Pt5NiGeSi2 [I-4m2] was studied in PET-OMat-S (machine-learned potential), where its ΔH_f equals -0.6 eV/atom.

Within DFT (r2SCAN), Fe2CoNi [R3m] is found to have a ΔH_f of 0.0 eV/atom.

Within PET-OMat-S (machine-learned potential), Br₄Cs₂I₂U [I4/mmm] is found to have a ΔH_f of -1.6 eV/atom.

Within DFT-PBEsol, HfN₃Y₂ [I4/mmm] is found to have a ΔH_f of -1.9 eV/atom.

Within hybrid DFT (HSE06), Ge₄Mo₃Si₄Ta [Pm] is found to have a ΔH_f of -0.3 eV/atom.

Within PET-OMat-S (machine-learned potential), Al₂Au₃Ca₂Ga₂In [I2₁2₁2₁] is found to have a ΔH_f of -0.5 eV/atom.

CdGa₂La₂Zn₂ [C2/m] was studied in DFT-PBEsol, where its ΔH_f equals -0.5 eV/atom.

K2Ag2ZrTe4 [C222] was studied in SevenNet-l3i5 (machine-learned potential), where its ΔH_f equals -0.8 eV/atom.

In₃LiNb₄Ru₈ [Pm3̄m] was studied in DFT-PBEsol, where its ΔH_f equals -0.2 eV/atom.

FeNi₃V₂Zn₆ [I4mm] was studied in SevenNet-l3i5 (machine-learned potential), where its ΔH_f equals -0.1 eV/atom.

Within MACE-MPA-0 (machine-learned potential), NbRuSi [P6̄2m] is found to have a ΔH_f of -0.7 eV/atom.

strontium orthostannate (Sr₂SnO₄) [P4₂/ncm] was studied in WC, where its ΔH_f equals -2.6 eV/atom.